Calculated properties

compound; space group; system; theory; remark; result
tetragonal YTiPt6; P4/mmm; +1.12% [110]/[001] shear strain; r2SCAN+SOC; -; "electronic DOS in a window of about ±0.2 eV centered on the Fermi energy 0.496 states/eV per atom; strain-induced change in total energy 0.675 meV/atom; shear stress component 1.207 GPa"
tetragonal MoPd4; I4/m; -; vdW-DF2; -; electronic DOS in a window of about ±0.2 eV centered on the Fermi energy 0.946 states/eV per atom
tetragonal ZrPt5Cu2; I4/mmm; -; OFR2; -; electronic DOS in a window of about ±0.2 eV centered on the Fermi energy 0.480 states/eV per atom
monoclinic Ag3Bi2; C2/m; -; r²SCAN; -; electronic DOS in a window of about ±0.2 eV centered on the Fermi energy 0.364 states/eV per atom
tetragonal SrCd2InGe; I4mm; -; r²SCAN; -; electronic DOS in a window of about ±0.2 eV centered on the Fermi energy 0.217 states/eV per atom
orthorhombic SrCaIrPtSn4; Amm2; +1% biaxial strain parallel to (001), zero out-of-plane strain; HISS; -; "electronic DOS in a window of about ±0.2 eV centered on the Fermi energy 0.293 states/eV per atom; strain-induced change in total energy 3.289 meV/atom; mean in-plane stress (negative in compression) 2.127 GPa"
hexagonal BaInP; P6_3/mmc; constrained to the BaAgP lattice; GGA-PBEsol; -; electronic DOS in a window of about ±0.2 eV centered on the Fermi energy 0.336 states/eV per atom
tetragonal Ir3Si; I4/mcm; -; OFR2; doubtful: the average over energy may be far from the value at the Fermi level itself, and can even change the other way; electronic DOS in a window of about ±0.2 eV centered on the Fermi energy 0.573 states/eV per atom
tetragonal ordered W0.6Mo0.4Ru; P4/mmm; -; r²SCAN; -; electronic DOS in a window of about ±0.2 eV centered on the Fermi energy 0.956 states/eV per atom
Rh; R-3m; -; TASK; -; "electronic DOS in a window of about ±0.2 eV centered on the Fermi energy 1.452 states/eV per atom; ⟨vF⟩ 4.248 10⁵ m/s"
trigonal Ge2Te3; P-31m; under uniaxial strain of +0.5% in the [0001] direction; rev-vdW-DF2; -; "electronic DOS in a window of about ±0.2 eV centered on the Fermi energy 0.441 states/eV per atom; strain-induced change in total energy 0.046 meV/atom; longitudinal stress in uniaxial tension (+) or compression (−) 0.140 GPa"
rhombohedral Pt2Se3; R-3m; -; BEEF-vdW; -; electronic DOS in a window of about ±0.2 eV centered on the Fermi energy 0.264 states/eV per atom
cubic TiAl7; Fm-3m; -; r2SCAN+D3(BJ)-ATM; -; electronic DOS in a window of about ±0.2 eV centered on the Fermi energy 0.598 states/eV per atom
ZrGe; Pnma; -; optB86b-vdW; -; electronic DOS in a window of about ±0.2 eV centered on the Fermi energy 0.247 states/eV per atom
SrCo3B; Imma; -; r²SCAN; -; "electronic DOS in a window of about ±0.2 eV centered on the Fermi energy 0.635 states/eV per atom; spin polarisation in the vicinity of the Fermi level -56.95 %; G_Hill 28.74 GPa; modulus of elasticity (Hill average) 78.19 GPa; largest local magnetic moment (spin contribution) 1.606 μB; Poisson's ratio (Voigt–Reuss–Hill average) 0.360"
orthorhombic Ba2Pd3O5; Cmmm; -; r²SCAN; -; electronic DOS in a window of about ±0.2 eV centered on the Fermi energy 0.560 states/eV per atom
3R-Ta2CS2; R-3m; +3% biaxial strain parallel to (0001), zero out-of-plane strain; r2SCAN+D3(BJ); -; "electronic DOS in a window of about ±0.2 eV centered on the Fermi energy 0.274 states/eV per atom; strain-induced change in total energy 30.99 meV/atom; mean in-plane stress (negative in compression) 9.960 GPa"
rhombohedral Zr2Ta3Cr; R-3m; under uniaxial strain of -1.2% in the [1-100] direction; r²SCAN; -; "electronic DOS in a window of about ±0.2 eV centered on the Fermi energy 1.404 states/eV per atom; strain-induced change in total energy 1.273 meV/atom; longitudinal stress in uniaxial tension (+) or compression (−) -1.702 GPa"
Ta2V3W; R-3m; +2% biaxial strain in the (11-20) plane; MS1; doubtful: the average over energy may be far from the value at the Fermi level itself, and can even change the other way; electronic DOS in a window of about ±0.2 eV centered on the Fermi energy 0.536 states/eV per atom
tetragonal Sc5RhPd4; P4/mmm; +2% biaxial strain parallel to (100), zero out-of-plane strain; r²SCAN; -; "electronic DOS in a window of about ±0.2 eV centered on the Fermi energy 0.590 states/eV per atom; mean in-plane stress (negative in compression) 5.178 GPa"
SrAg3Al2; P6/mmm; -3% uniaxial strain along [0001]; r²SCAN; -; "electronic DOS in a window of about ±0.2 eV centered on the Fermi energy 0.476 states/eV per atom; longitudinal stress in uniaxial tension (+) or compression (−) -1.759 GPa"
La2CrIr3P4; P-4m2; -; rMGGAC; -; "electronic DOS in a window of about ±0.2 eV centered on the Fermi energy 0.332 states/eV per atom; spin polarisation in the vicinity of the Fermi level -0.86 %; largest local magnetic moment (spin contribution) 3.257 μB"
rhombohedral Sc2NiGaO6; R3; constrained to the Sc2NiAlO6 lattice; r²SCAN; -; "electronic DOS in a window of about ±0.2 eV centered on the Fermi energy 0.294 states/eV per atom; spin polarisation in the vicinity of the Fermi level 100 %; largest local magnetic moment (spin contribution) 0.944 μB"
Ta2B; I4/mcm; -1.5% uniaxial strain along [100]; GGA-PBEsol; -; "electronic DOS in a window of about ±0.2 eV centered on the Fermi energy 0.469 states/eV per atom; strain-induced change in total energy 4.491 meV/atom; longitudinal stress in uniaxial tension (+) or compression (−) -7.222 GPa"
tetragonal Ca2NiAu3Ga4; P-4m2; +3.6% biaxial strain parallel to (100), zero out-of-plane strain; WC; -; electronic DOS in a window of about ±0.2 eV centered on the Fermi energy 0.483 states/eV per atom
trigonal Ni3In2; P-3m1; constrained to the Au3In2 lattice; GGA-PBEsol; -; "electronic DOS in a window of about ±0.2 eV centered on the Fermi energy 1.172 states/eV per atom; spin polarisation in the vicinity of the Fermi level -29.52 %; largest local magnetic moment (spin contribution) 0.334 μB"
rhombohedral Pd6S; R-3m; -; r²SCAN; -; electronic DOS in a window of about ±0.2 eV centered on the Fermi energy 0.841 states/eV per atom
TiNi2Al5; Cm; -; r2SCAN+rVV10; -; electronic DOS in a window of about ±0.2 eV centered on the Fermi energy 0.415 states/eV per atom
ZrTa2Mo2C5; C2/m; +1% biaxial strain in the (100) plane; r²SCAN; -; "electronic DOS in a window of about ±0.2 eV centered on the Fermi energy 0.218 states/eV per atom; strain-induced change in total energy 4.141 meV/atom; mean in-plane stress (negative in compression) 5.774 GPa"
Cu2ZnPbSe4; I-42m; -; r²SCAN; -; electronic DOS in a window of about ±0.2 eV centered on the Fermi energy 0.276 states/eV per atom
C54 TiSi2; Fddd; +1.5% shear strain between [100] and [001]; GGA-PBEsol; -; "electronic DOS in a window of about ±0.2 eV centered on the Fermi energy 0.366 states/eV per atom; strain-induced change in total energy 1.168 meV/atom; shear stress component 1.760 GPa"
trigonal TiMoS2Se2; P3m1; under uniaxial strain of -1.5% in the [11-20] direction; MGGAC; -; electronic DOS in a window of about ±0.2 eV centered on the Fermi energy 0.208 states/eV per atom